transition-state theory on r2SCAN+rVV10 run on amorphous SiO2 surface with an OH density of 4.1 nm⁻², reaction O-H* + Hf(OtBu)4 → O-Hf(OtBu)3* + tBuOH (Hf(OtBu)4 = tetrakis(tert-butoxo)hafnium) at a full inhibitor layer of bis(dimethylamino)dimethylsilane (bound by SiMe2(NMe2)2 + H* → SiC4H12N* + C2H7N; 2.1 per nm²), 1.45 nm² slab cell, gas phase at 10 Pa (remark: not checked against measurements; crowded by its periodic images; one patch of a glass that a learned potential made; the slab has a lower form; with estimated vibrations) finished: log₁₀ of the net reaction rate per surface site (s⁻¹) at 150 °C, side reactions ignored = -14.2, log₁₀ of the net reaction rate per surface site (s⁻¹) at 250 °C, side reactions ignored = -12.7, log₁₀ of the net reaction rate per surface site (s⁻¹) at 350 °C, side reactions ignored = -11.7